Simulation summary

When an In atom (bonded to 5 O; 3.95 Å from the defect) at an O vacancy holding one H (charge +1; as H on metal; the missing O was bonded to 2 Ga and 1 Zn; nearest metals Ga at 1.7 Å, Zn at 1.8 Å, Ga at 2.8 Å, Zn at 3.4 Å and Ga at 3.7 Å) in low-density amorphous structure of InGaZnO₄ at 5.24 grams per cubic centimetre is calculated with LAK on r²SCAN geometries (remark: such values missed their lab check, which had only other elements; a learned potential made the glass; the structure isn't a minimum in HSE06; includes a lasting rearrangement of the glass; the sign means little, as η is near 1), the quadrupole coupling constant C_Q of ¹¹⁵In is -199 MHz.